First-principles data

## Nb<sub>2</sub>Pt (I4/mcm), (101) facet, film 8.0 angstroms in thickness
PBEsol results
surface energy γ: 2.60 J/m²

## Ta<sub>3</sub>Mo<sub>2</sub>Fe (P4/mmm), (110) facet, film 8.9 angstroms in thickness
TM results
remark: doubtful: it includes the strain energy of another functional's geometry
surface energy γ: 3.10 J/m²

## Mg<sub>2</sub>Ir<sub>2</sub>Si (P4/mbm), (100) facet, film 12.2 angstroms in thickness
TM results
remark: doubtful: it includes the strain energy of another functional's geometry
surface energy γ: 2.18 J/m²

## ScHf<sub>2</sub>NiCu<sub>2</sub>Al<sub>3</sub> (Amm2), (010) facet, film 5.6 angstroms in thickness
MACE-MPA-0 (machine-learned potential) results
surface energy γ: 2.00 J/m²

## K3In2Br5 (I4/mmm), (110) surface, 6.5 Å film
HSE06 results
surface energy γ: 0.07 J/m²

## Y3Sb2S (P-3m1), (10-10) surface, 14.4 Å film
PBEsol results
surface energy γ: 1.40 J/m²

## L21 TaCo<sub>2</sub>Ga, (110) facet, film 8.3 angstroms in thickness
PBEsol results
surface energy γ: 2.28 J/m²

## IrNi<sub>5</sub> (P-62m), (10-10) facet, film 7.5 angstroms in thickness
HSE06 results
remark: doubtful: it includes the strain energy of another functional's geometry
surface energy γ: 1.52 J/m²